## monoclinic HfO2 (P21/c), interstitial B, in its lowest form at each charge
r2SCAN results
remark: not checked against measurements
transition level above valence band (+1/-1): 4.04 eV
pressure coefficient of the transition level's height above the valence band (+1/-1): -2 meV/GPa
pressure coefficient of the transition level's depth below the conduction band (+1/-1): 7 meV/GPa

## diamond cubic silicon, substitutional Co, in its lowest form at each charge
HSEsol results
transition level above valence band (-1/-2): 0.92 eV
pressure coefficient of the transition level's height above the valence band (-1/-2): 12 meV/GPa
pressure coefficient of the transition level's depth below the conduction band (-1/-2): -29 meV/GPa
experiment: Si (Fd-3m): defect level below the conduction band = 0.53 eV (for Co, acceptor, Co2- level)

## 4H-silicon carbide (P6₃mc), C self-interstitial, net spin 0 μB at charge +2 and 1 μB at charge +1
HISS results
remark: this method missed its lab check
transition level above valence band (+2/+1): 1.17 eV
transition level below conduction band (+2/+1): 2.51 eV